Calculated properties

The reaction O-H* + HfCp2Cl2 → O-Hf(C5H5)Cl2* + CpH (HfCp2Cl2 = dichlorobis(cyclopentadienyl)hafnium) at a full inhibitor layer of acetic acid (bound by AcOH + OH* → C2H3O2* + H2O; 3.4 per nm²), less one molecule per cell, on amorphous SiO2 film surface with an areal OH density of 4.1/nm² (surface cell area 1.45 nm²) was studied in optB88-vdW//r2SCAN+rVV10 (remark: not checked against measurements; one patch of a glass that a learned potential made; the slab has a lower form), where its TS energy relative to separated reactants equals 0.50 eV, its barrier height measured from the adsorbed state equals 1.71 eV, its transition-state destabilization by the inhibitor (positive if raised), inhibited minus uninhibited surface at their respective best sites equals 0.59 eV, its ΔE_rxn (separated reactants → adsorbed products) equals -0.94 eV and its energy of the separated products relative to the separated reactants equals -0.41 eV.